First-principles data

HfCaBr₆ (P3̄1m) by r2SCAN+D3 -> volume 34.5 A^3/atom